| compound | space group | theory | result |
|---|---|---|---|
| BiKP4O12 | #4 | r²SCAN shifted to the HSE06 gap + spin-orbit coupling | n(0) 1.69; high-frequency dielectric constant 2.87; refractive index at 589 nm 1.72; zero-frequency electronic birefringence Δn(0) 0.008; refractive-index anisotropy at 589 nm 0.009; Abbe number 44 |
| Sc2MgIn3 | Cmmm | r2SCAN | ε2^inter(3 eV) 14; ε2^inter(5 eV) 8.8 |
| Ag2CuRhF6 | P21/c | r2SCAN | Ag 4d electron count per atom (filled states) 10; VBM-referenced center of mass of the occupied Ag 4d partial DOS -2.57 eV; Cu 3d electron count per atom (filled states) 9.6; VBM-referenced center of mass of the occupied Cu 3d partial DOS -0.65 eV; Rh 4d electron count per atom (filled states) 7.3; VBM-referenced center of mass of the occupied Rh 4d partial DOS -2.65 eV |
| Sn3La10P3 | #189 | r2SCAN | ⟨q_Bader⟩(La) 1.14 e; ⟨q_Bader⟩(Sn) -1.85 e; ⟨q_Bader⟩(P) -1.79 e |
| Fe3NbTa2 | #123 | r2SCAN | total DOS at the Fermi energy calculated with SOC 0.67 per eV per atom; SOC-corrected cohesive energy 5.89 eV per atom |
| Au2AgIn | Pmmn | r2SCAN | mean ε2 over 800–2500 nm (interband only, no Drude term) 24 |
| SnGaZn11 | #12 | r2SCAN | enthalpy of formation 0.10 eV per atom |
| VMoPd3 | C2/m | r2SCAN | cell volume per atom 14.8 A^3/atom |
| Cu4Pd3Ti2 | #12 | r2SCAN | plasma energy ħω_p 3.49 eV; root-mean-square Fermi velocity 4.29 ×10⁵ m/s; ρ0λ product 19.1 ×10⁻¹⁶ Ω m²; minimum plasma frequency 2.98 eV; largest intraband plasma frequency 4.03 eV; resistivity scaling figure of merit ρλ for the best axis 15.0 ×10⁻¹⁶ Ω m² |
| V6BaSe8 | #148 | r2SCAN | net spin moment 0.00 μ_B/atom |
| Li2Mg3Pt2Ga | P-4m2 | r2SCAN | cell volume per atom 15.6 A^3/atom |
| Bi2OSe2 | #36 | r²SCAN+rVV10 | dE_g/dP -4.3 meV/GPa; calculated band gap volume deformation potential 0.20 eV; calculated rate of change of the minimum vertical gap with the natural logarithm of volume 1.77 eV; bulk modulus 45.4 GPa |